Computed values

tungsten at the commensurate interface between Cu(111) and the Ta-terminated (0001) surface of trigonal Ta$_2$N, one solute atom per 0.72 nm², matched at 13:9 surface cells, rotated by 13.9°, Ta2N strained by -1.2% and -1.2% by r2SCAN meta-GGA (remark: this method missed its lab check; an idealized interface, with no sites tried inside the Ta2N; the conductor would break within itself first) => free-surface minus interface segregation energy per solute atom (Rice-Wang, negative = embrittling), with the solute on the Ta$_2$N fracture surface 0.66 eV, change in ideal work of separation per unit area on solute segregation, solute remaining on the Ta$_2$N surface 0.15 J m⁻²
monoclinic hafnium oxide in #14, F replacing O next to La replacing Hf (F$_{O}$–La$_{Hf}$), in its lowest form at each charge by r2SCAN meta-GGA (remark: not checked against measurements) => defect relaxation volume in charge state +1 at E$_F$ = E$_{VBM}$ 12.9 Å³, ΔV$_{rel}$ (q = +1, E$_F$ = E$_C$) 13.8 Å³
reaction CHC(O)O* + O* → CC(O)O* + OH* on the Rh(100) surface by r2SCAN+rVV10//rev-vdW-DF2 (remark: not checked against measurements) => reaction energy for separately adsorbed reactants and products 0.07 eV
amorphous SrTiO3, reaction Ti-O + NH3 → Ti-NH2 + H-O of one molecule with one Ti-O bond, at one 1.92 Å bond picked as typical, with the attacked Ti bonded to 5 O, and the leaving O to 3 Ti and 2 Sr at angles of 84°, 92°, 102° and 114° to the bond, at the transition state by r2SCAN+rVV10 (remark: a learned potential made the glass; other bonds change too; the attacked bond doesn't fully break) => imaginary vibrational frequency with the remaining glass atoms frozen 536 cm-1, Ti(attacked)–O(leaving) distance 2.11 Å, distance between the attacked Ti and the N of the molecule 2.38 Å, distance between the attacking molecule's nitrogen and the transferring hydrogen 1.36 Å, distance of the transferred hydrogen atom from the leaving oxygen atom 1.13 Å